First-principles data

We ran DFT (r2SCAN) on VCrMnGa (space group F$\bar{4}$3m) and found that its absorption cross section per unit volume of a small sphere in water from 400 to 700 nm is 10 μm²/μm³ and its absorption cross section per unit volume of a small sphere in water from 700 to 1350 nm is 3.4 μm²/μm³. We ran DFT (r2SCAN) on Cu6AuGa2 (space group Immm) and found that its absorption cross section per unit volume of a small sphere in water from 400 to 700 nm is 22 μm²/μm³ and its absorption cross section per unit volume of a small sphere in water from 700 to 1350 nm is 2.3 μm²/μm³. We ran DFT (r2SCAN) on ZrMn$_2$Al$_5$ (space group I4/mmm) and found that its absorption cross section per unit volume of a small sphere in water from 400 to 700 nm is 12 μm²/μm³ and its absorption cross section per unit volume of a small sphere in water from 700 to 1350 nm is 4.3 μm²/μm³. We ran DFT (r2SCAN) on CaAg$_3$Ga$_2$ (space group P6/mmm) and found that its absorption cross section per unit volume of a small sphere in water from 400 to 700 nm is 22 μm²/μm³ and its absorption cross section per unit volume of a small sphere in water from 700 to 1350 nm is 3.9 μm²/μm³. We ran DFT (r2SCAN) on Y$_2$Zn$_3$Si (space group Pmc2$_1$) and found that its absorption cross section per unit volume of a small sphere in water from 400 to 700 nm is 18 μm²/μm³ and its absorption cross section per unit volume of a small sphere in water from 700 to 1350 nm is 5.4 μm²/μm³. We ran DFT (r2SCAN) on CaMgGe$_2$ (space group Pnma) and found that its absorption cross section per unit volume of a small sphere in water from 400 to 700 nm is 11 μm²/μm³ and its absorption cross section per unit volume of a small sphere in water from 700 to 1350 nm is 6.8 μm²/μm³. We ran DFT (r2SCAN) on Ag<sub>2</sub>EuSrS<sub>2</sub>F<sub>2</sub> (space group P4mm) and found that its absorption cross section per unit volume of a small sphere in water from 400 to 700 nm is 2.5 μm²/μm³ and its absorption cross section per unit volume of a small sphere in water from 700 to 1350 nm is 1.8 μm²/μm³. We ran DFT (r2SCAN) on CoIr$_2$ (space group I4/mmm) and found that its absorption cross section per unit volume of a small sphere in water from 400 to 700 nm is 8.2 μm²/μm³ and its absorption cross section per unit volume of a small sphere in water from 700 to 1350 nm is 2.0 μm²/μm³.